{"compound": "rhombohedral graphite (carbon)", "system": "initial space group C2/m", "method": "GFN1-xTB (tight binding)", "C44 [GPa]": 1.07, "energy relative to the R-3m (form 1) phase [meV atom⁻¹]": 0.000, "isotropic Poisson ratio (VRH)": 0.246, "measured": "C (diamond, Fd-3m): Poisson's ratio 0.07 (298 K)"}
{"compound": "LiMn2InTe4", "space_group": "I-42m", "method": "PBEsol+U", "maximum spin magnetic moment on a single atom [μB]": 4.478}
{"compound": "WPF", "space_group": "P-6m2", "method": "LDA", "electronic density of states near the Fermi level (within about 0.2 eV) [states/eV per atom]": 0.855}
{"compound": "bismuth telluride", "system": "atomically thin sheet, +1.5% in-plane biaxial strain", "method": "LDA", "ionisation energy [eV]": 5.7}
{"compound": "Fe2CoMn", "space_group": "R3m", "system": "-0.5% biaxial strain parallel to (0001)", "method": "PBEsol", "remark": "doubtful", "magnetic moment [μB/atom]": 0.9}
{"compound": "ScAlO3", "space_group": "I4/mcm", "method": "PBEsol", "cell length a [angstrom]": 5.108, "cell parameter along the c axis [angstrom]": 7.160, "crystal density [g cm⁻³]": 4.265, "mean NN distance [angstrom]": 1.908, "minimum distance from Al to its nearest neighbors [angstrom]": 1.790, "distance from aluminum to the furthest atom in its first coordination sphere [angstrom]": 1.891, "measured": "ScAlO3 (perovskite, Pnma): density 4.28 g/cm³"}
{"compound": "Al3BN4", "space_group": "Pm", "method": "PBE", "volume [A^3/atom]": 9}
{"compound": "MnTiO4", "space_group": "Cmmm", "method": "r2SCAN", "remark": "not the ground state", "maximum spin magnetic moment on a single atom [μB]": 2.776}
{"compound": "La3Sn", "space_group": "Pm-3m", "method": "PET-OMAD-S (machine-learned potential)", "bulk modulus K [GPa]": 47}
{"compound": "MgZn3S2Se2", "space_group": "P3m1", "method": "PBEsol", "volume [A^3/atom]": 22}
{"compound": "Li2AgBi", "space_group": "Cmcm", "method": "HSE06@PBE", "remark": "doubtful: the step to a band edge, which was taken from another method's bands, may not hold here", "computed bandgap energy [eV]": 0.4}
{"compound": "Ba2Gd3Al9", "space_group": "R3m", "method": "PBE+U", "cell length a [angstrom]": 5.710, "cell parameter along the c axis [angstrom]": 35.49}